Calculations on the gas-phase reaction ZrBr(NMe2)3 → Zr(NMe2)3 + Br with PBE0-D3(BJ) yield an initial-state Zr-Br bond length for the ligand that is lost of 2.574 Å, a total Mayer-Wiberg bond order to the leaving ligand of 0.79, a relaxed force constant of the cleaved bond, before cleavage of 151 N/m, a q_Bader(LG), reactant (LG = leaving group) of -0.70 e and an electronic dissociation energy to unrelaxed fragments of 494 kJ mol⁻¹.